Computed values

[r2SCAN+U+rVV10] NiPd2F6 (P2_1/c, No. 14): maximum local magnetic moment = 1.73 μB, spontaneous magnetization = 0.00 T, min(E_non-FM) − EFM = -64 meV per magnetic atom